First-principles data

At the PBE+D3(BJ) level, hexagonal ReMo2NbS8 (P-6m2) shows a density of states within about 0.4 eV of the Fermi energy of 0.395 states/eV per atom, a spin polarization ratio near the Fermi energy of 9.02 % and a largest local spin magnetic moment μ_spin of 0.359 μ_B. According to DFT-PBE, monoclinic GaB5P6 (Cm) (+0.75% biaxial strain in the (001) plane) has a longest P–X distance (X = first-shell neighbor) of 2.257 Å and a strain perpendicular to the (001) plane of -0.119 %.